Q: What does r2SCAN+rVV10 give for rhombohedral HgCd<sub>3</sub>S<sub>2</sub>Se<sub>2</sub> in R3m?
A: The cell volume per atom is 21.5 Å³/atom.

Q: What does MACE-MPA-0 (machine-learned potential) give for orthorhombic HfTi<sub>2</sub>Fe in Immm?
A: The cell volume per atom is 16.1 Å³/atom.

Task: estimate the AM05 result for monoclinic Sr<sub>2</sub>Bi<sub>2</sub>S<sub>5</sub> in C2/m.
Answer: cell volume per atom 28.7 Å³/atom

Task: estimate the DFT-PBEsol result for tetragonal BaPt<sub>2</sub>As in I-42d (-2% uniaxial strain along [110]).
Answer: cell volume per atom 26.9 Å³/atom